We ran r²SCAN+rVV10 with HSE06 band edges on a Li_{Cd} center in Cd4Te3Se [No. 160] (Wyckoff site 3a, x = 0, y = 0, z = 0) and found that its (0/-) level relative to the valence band maximum is 0.07 eV and its (0/-) level's depth below the conduction band minimum is 1.12 eV.
We ran r2SCAN meta-GGA on the (010) surface of Gd4Al4O11 [Pm] (ending in half a plane of Gd2O over 2 O) and found that its lowest empty surface level below the bottom of the conduction band is 0.67 eV and its scalar surface stress ½ Tr f (positive if tensile) is 1.6 N/m.
We ran r²SCAN with HSE06 band edges on a Ca_{La} center in Ca2LaNbO6 [No. 146] and found that its E_ZPL (electron capture, initial charge 0) is 4.32 eV, its reorganisation energy λ for electron capture by a centre of charge 0 is 1.18 eV, its mean phonon energy ħω for electron capture at q = 0 is 51 meV, its lower limit of the Huang-Rhys parameter for electron capture at q = 0 is 23.1, its classical nonradiative multiphonon (NMP) barrier for electron capture in charge state 0 is 2.08 eV and its luminescence band maximum for radiative capture of an electron by the defect with charge 0 is 3.14 eV.
We ran HSE06 hybrid DFT on the (100) surface of ZnAl2Te4 [I-4] (ending in 2 Te over ZnAl2, from the bulk band edges) and found that its ionization potential (IP) is 6.35 eV.